First-principles data

We ran DFT-PBEsol on tetragonal TiNbWAl [P4mm] (at 5 gigapascals) and found that its density of states within about 0.2 eV of the Fermi energy is 0.544 states/eV per atom and its average electron speed at the Fermi level is 2.897 10⁵ m/s.